Computed values

Calculations on Sc2BiSb (P3m1, trigonal) (SL with (m, n) = (2, 2)) with mBEEF (remark: doubtful: it includes the strain energy of another functional's geometry) yield a formation enthalpy of -0.90 eV per atom. Calculations on RbKCdO2 (I4mm, tetragonal) with r2SCAN yield a formation enthalpy of -1.22 eV per atom. With revTPSS, we obtain for Sc2CuAl3 (P3m1, trigonal) (remark: doubtful: it includes the strain energy of another functional's geometry) a formation enthalpy of -0.41 eV per atom. With PBEsol, we obtain for SrLiCuO2 (Imma) (1 + 1 superlattice) a formation enthalpy of -1.75 eV per atom. With MACE-MPA-0 (machine-learned potential), we obtain for ZrGeO4 (I41/amd, tetragonal) a formation enthalpy of -2.67 eV per atom. Calculations on FeRuSi4 (Pmma, orthorhombic) (SL with (m, n) = (2, 2)) with PET-OMat-S (machine-learned potential) yield a formation enthalpy of -0.37 eV per atom. Calculations on Hf2Zr2FeCoNi2 (Amm2) (2 + 2 superlattice) with r2SCAN yield a formation enthalpy of -0.26 eV per atom. Calculations on CuCNSe (R3m, rhombohedral) with revTPSS (remark: doubtful: it includes the strain energy of another functional's geometry) yield a formation enthalpy of 0.34 eV per atom. Calculations on Sr4RhAu (Pmmn, orthorhombic) (SL with (m, n) = (2, 2)) with MS-B86bl (remark: doubtful: it includes the strain energy of another functional's geometry) yield a formation enthalpy of -0.26 eV per atom. With PET-OMat-S (machine-learned potential), we obtain for LiCuAl2Se2S2 (P-4, tetragonal) (SL with (m, n) = (2, 2)) a formation enthalpy of -0.95 eV per atom. With RPA@r2SCAN, we obtain for WMoRuRh (P4mm, tetragonal) (SL with (m, n) = (1, 1)) a formation enthalpy of -0.04 eV per atom. Calculations on HfMn2As2 (I4/mmm, tetragonal) with LDA (remark: doubtful: it includes the strain energy of another functional's geometry) yield a formation enthalpy of -0.33 eV per atom.